Compound, Symmetry, Functional, Average DOS within approximately ±0.2 eV of the Fermi level [states/eV per atom]
InAlAsSb, "Pmmn, no. 59", N12, 0.395